First-principles data

| compound | space group | functional | bulk modulus [GPa] |
|---|---|---|---|
| HfZr2In | P4/mmm, #123 | DFT-r2SCAN | 103 |